Simulation summary

wurtzite AlN (P63mc, hexagonal), Si–vacancy defect pair (Si_Al–V_N), total magnetization (μB): 0 for q = 0, 1 for q = -1 | DD-r2SCAN (remark: a lower electronic state was found; such values missed their lab check) | vertical optical emission energy, conduction band to defect, charge 0 before capture: 0.58 eV | vertical optical transition energy for electron ionization at q = -1: 2.26 eV | classical (Franck-Condon) emission energy for radiative hole capture at charge -1: 4.39 eV | vertical photoionisation energy for hole release from charge state 0: 6.07 eV
TaH3F2 + AlH3 → TaH4F + AlH2F (gas-phase ligand exchange) | ωB97X-D3(BJ) | r(Ta–F) of the reacting bond in the first reactant: 1.86 Å | first-reactant Mayer bond order for the Ta–F bond that undergoes reaction: 1.06 | Hirshfeld charge of Ta in the first reactant: 0.73 e | r(Al-H) for the reacting bond of reactant 2: 1.59 Å | Al-H Mayer BO (reacting bond, reactant 2): 0.95 | Hirshfeld charge on Al in the second reactant: 0.49 e
β-Si3N4 (0001) surface with NH2 and NH densities of 6.0 and 6.0 nm⁻², respectively, reaction N-H* + FeCp2 → N-Fe(C5H5)* + CpH (first ligand exchange), periodic surface cell, 1.50 nm² | rev-vdW-DF2//r2SCAN+rVV10 (remark: not checked against measurements) | pre-reaction adsorption energy, negative when bound: -0.46 eV | net reaction energy including product desorption, from separated reactants to separated products: 2.59 eV | reaction energy ΔE, separated reactants → separated products, at the most favorable site found: 2.36 eV | ΔE_rxn from the separated reactants to the adsorbed products, prior to desorption: 1.37 eV | product desorption energy: 1.21 eV
adsorbed CH4 on clean InAs(110), intact molecule, surface coverage 0.64 nm^-2 | HSE06-D3//r2SCAN+rVV10 (remark: the same calculation in r2SCAN+rVV10 missed its lab check) | ΔE_ads (negative means binding): -0.25 eV
beta-SiC, Cr at the Si position (Cr_Si), 3C polytype, charge +1, spin 1/2, about D2d symmetry, nucleus: C with 4 Si at 1.88 to 1.90 Å, 4.74 Å from the atom with the most spin, mean of 4 alike | HSE06 | A_iso(¹³C): -1.22 MHz | dipolar ¹³C hyperfine coupling constant T (A∥ = a_iso + 2T): -0.48 MHz | N↑ − N↓ in the atom's Voronoi cell: -0.006 electrons | p-projected spin magnetization within the atom's PAW sphere: -0.004 electrons
Si-O bond hydrolysis in Si(OH)3-OPO(OH)2 (cluster model of phosphosilicate glass) in water with H3PO4 assistance, explicit solvation by 3 further H2O, 1 mol dm⁻³ etchant, by an associative mechanism | ωB97M-V/SMD//B3LYP-D4 (remark: this method missed its lab check; the change with temperature is unreliable) | activation free energy at 80 °C (largest rise from the reactants or any earlier minimum): 48.9 kJ mol⁻¹ | log10 of the pseudo-first-order Eyring rate constant per bond in s⁻¹ at 80 °C and 1 mol/L etchant: 5.6
(101)-oriented α-cristobalite SiO2 with 4.9 single surface silanol groups per square nanometer, etch step (*O)SiF3 + ClF3(g) → *OClF2 + SiF4(g) (ClF3 breaking the last Si-O back bond; once the site has reacted with 2 HF), supercell cross-section 1.63 nm² | RPBE//r2SCAN+rVV10 (remark: not checked against measurements) | initial-state adsorption energy Ead (negative for binding): 0.13 eV | reaction energy ΔEr (free reactants → free products): -0.14 eV | reaction energy ΔE at the most favourable site found (isolated reactants to isolated products): -0.50 eV | ΔE (separated reactants → adsorbed products): 0.18 eV
magnesium and germanium co-doped GaN, hexagonal BN-like polymorph with planarity enforced, 4.17% and 4.17% of cation sites respectively, stress-free, Ga44Mg2Ge2N48 SQS supercell, one configuration | r2SCAN (remark: the same calculation in HSE06 missed its lab check) | calculated band gap Eg (counting any defect levels): 1.77 eV